DFT results

| Crystal | System | Method | Relative energy E_rel (reference: R3m structure) [meV atom⁻¹] |
|---|---|---|---|
| wurtzite CSi | initial structure: wurtzite | non-SCC DFTB (tight binding) | 10.43 |